We ran PBEsol+U+V (U and V by linear response) on Fe2O(PO4) (C2/c, No. 15) (element: Fe) and found that its band gap calculated with PBEsol+U+V is 2.58 eV.

We ran r2SCAN on GdRuO3 (Pnma, No. 62) and found that its shear modulus is 75 GPa and its Young's modulus E is 199 GPa.

We ran r2SCAN on the (110) surface of YTi4Mn2 (I4/mmm) and found that its work function Φ is 3.76 eV.

We ran r2SCAN on TaCoAs2 (P63/mmc, No. 194) and found that its calculated density is 10.47 g cm⁻³, its energy above the lowest-energy combination of other phases is 55 meV atom⁻¹, its atomisation energy per atom is 4.99 eV atom⁻¹ and its total density of states (TDOS) at EF is 0.44 per eV per atom.

We ran BEEF-vdW on Zr3Cu5 (C2/c, No. 15) (compare: mixture) and found that its formation energy calculated with the BEEF-vdW functional is -0.142 eV atom⁻¹, its BEEF-vdW ensemble standard deviation of the formation energy is 0.045 eV atom⁻¹, its spread in the energy relative to the mixture of competing phases is 2 meV atom⁻¹ and its fraction of the ensemble in which it is lower in energy than the mixture of competing phases is 0.00 %.

We ran r2SCAN on InGe (P-1, No. 2) and found that its volume per atom is 24.8 Å³ per atom.

We ran r2SCAN+rVV10 on CrVTe4 (P21/m, No. 11) and found that its calculated density is 6.38 g cm⁻³, its energy above the lowest-energy combination of other phases is 54 meV atom⁻¹ and its atomisation energy per atom is 3.53 eV atom⁻¹.

When L21 Pd2MnAl is calculated with r2SCAN, the shear modulus is 40 GPa and the Young's modulus E is 111 GPa.

When BaHf5Sn3 (Immm, No. 71) is calculated with r2SCAN, the magnetization M is 0.00 Bohr magnetons per atom.

When ScMo (P4/nmm, No. 129) is calculated with r2SCAN, the magnetization M is 0.00 Bohr magnetons per atom.

When Ba2MoN2 (P-1, No. 2) is calculated with r2SCAN+rVV10, the magnetization M is 0.00 Bohr magnetons per atom.

We ran r2SCAN on CdIn4C4H10F12 (R3m, No. 160) and found that its incompressibility is 60 GPa.

We ran r2SCAN on ordered Sr0.5Ca0.5NdCo2 (P3m1, No. 156) and found that its formation energy is 0.04 eV atom⁻¹.

When Bi2ZrO5 (P1, No. 1) is calculated with r2SCAN+rVV10, the calculated density is 7.94 g cm⁻³, the energy above the lowest-energy combination of other phases is 72 meV atom⁻¹ and the atomisation energy per atom is 5.36 eV atom⁻¹.

We ran r2SCAN on Mn2TiSn (Fm-3m) and found that its calculated Eg is 0.00 eV.

When NaBe3AlC2H2 (P63mc, No. 186) is calculated with r2SCAN, the volume per atom is 9.2 Å³ per atom.

When Na2ZnOF2 (Cmc21, No. 36) is calculated with derived from G₀W₀@HSE06, the ΔEg (G₀W₀ − HSE06) is 2.19 eV.

We ran HSE06 on SrAlSi5O2N7 (P1) and found that its calculated Eg is 4.80 eV.

When VSb3S6 (P21/m, No. 11) is calculated with r2SCAN+rVV10, the volume per atom is 24.1 Å³ per atom.

We ran r2SCAN on Mo3MnIr12 (P-6m2, No. 187) (remark: the magnetic order is undecided) and found that its maximum local magnetic moment is 3.73 μ_B, its Js is 0.00 T, its modulus of the electron spin polarization P(EF) is 0.00 % and its energy gain of the FM state over the most stable alternative spin configuration is -1 meV per magnetic atom.

We ran PET-OMat, harmonic, on a structure that the potential relaxed and DFT didn't on BaNi2SiO6 (R-3m, No. 166) and found that its lowest Γ-point optical phonon frequency from a machine-learned potential (negative if imaginary) is 39 cm^-1, its ω_max(Γ) (MLIP, no LO-TO splitting) is 961 cm^-1, its lowest cell-doubling zone-boundary phonon frequency (MLIP, imaginary modes shown as negative) is -86 cm^-1, its MLIP minimum phonon frequency ω_min (negative if imaginary, otherwise 0) is -86 cm^-1 and its maximum phonon frequency (machine-learning potential) is 961 cm^-1.

We ran r2SCAN+rVV10 on La2YB3N6 (P-1) and found that its calculated Eg is 2.50 eV.

We ran rev-vdW-DF2 on Ag3BiCl7 (Cm) and found that its volume per atom is 26.6 Å³ per atom.

When Mn2VS4 (Imma) is calculated with r2SCAN+rVV10, the magnetization M is 0.86 Bohr magnetons per atom.